DFT results

| Formula | System | Theory | Enthalpy of mixing from the two-dimensional end members TiPtSe₃Te and TiPtS₃Te of the same structure type [meV per atom] |
|---|---|---|---|
| Pt1 S1 Se2 Te1 Ti1 | two-dimensional structure | PBE | -3.085 |